First-principles data

| compound | case | functional | remark | surface formation energy (mean of both faces, relative to the equally strained crystal) [J m⁻²] | energy difference ΔE relative to the undeformed monoclinic (P21/c) bulk crystal [meV per cation] | energy of the bulk counterpart under the same strain above the strain-free bulk P21/c phase [meV per cation] | abs. face-to-face vacuum-level offset [eV] |
|---|---|---|---|---|---|---|---|
| free-standing (011) slab of monoclinic (P21/c) ZrO2 with 8 cation layers | biaxially strained by +1.5%, no adsorbates | r²SCAN on r²SCAN+rVV10 geometries | not checked against measurements | 1.53 | 474.5 | 7.3 | 0.00 |